DFT results

Calculations on CaBi2HfO6 (space group #146) with SCAN (remark: doubtful) yield a hole eff. mass (directional harmonic avg.) of 3.726 mₑ.
Calculations on ordered Mg0.5Cd0.25Zn0.25O (space group #166) with DFT (LDA) (remark: doubtful) yield a hole eff. mass (directional harmonic avg.) of 1.057 mₑ.